Simulation summary

Crystal; Case; Method; Remark; log10 of the relative uptake rate on Mo(110) versus Si₃N₄ at 250 °C; log10 of the relative uptake rate on Mo(110) versus Si₃N₄ at 400 °C; log10 of the relative uptake rate on Mo(110) versus Si₃N₄ at 550 °C
uncovered Mo(110) vs. NH₂/NH-terminated amorphous Si₃N₄ (4.3 and 4.3 per nm² respectively); "initial uptake of MoOF4 after the inhibitor bis(dimethylamino)dimethylsilane (100 Pa; a full layer wherever it stays), p_precursor = 10 Pa"; transition-state theory on r²SCAN+rVV10 (no better than guessing on published processes); "this method missed its lab check on sticking probabilities; first steps on ideal surfaces, not a film's selectivity; one patch of a glass that a learned potential made; the slab has a lower form; this approach missed its lab check on selectivity; uptake on Mo(110) is rough"; 0.0; 0.0; 0.1